Computed values

| Crystal | Space group | Theory | Calculated band gap Eg [eV] |
|---|---|---|---|
| Au3Mn2Si | P4/nmm | r2SCAN meta-GGA | 0.00 |
| Al6Cu5LiTe12 | C2 | HSE06 hybrid DFT | 2.32 |